crystal; system; theory; remark; result
SiC on the mixed aluminum/iridium-terminated IrAl (110) surface; -; rev-vdW-DF2; this method missed its lab check; energy of formation from CH4(g), SiH4(g) and H2(g) 1.79 eV
interstitial O near the interface of Si4O5N2 on Si(001); 1.0 Å into the Si from interface 2, bonded to 2 Si at charge 0, Fermi level at the VBM of Si, against O2 molecules; HISS; "one site in one model; not checked against measurements"; E_f (q = 0) -4.33 eV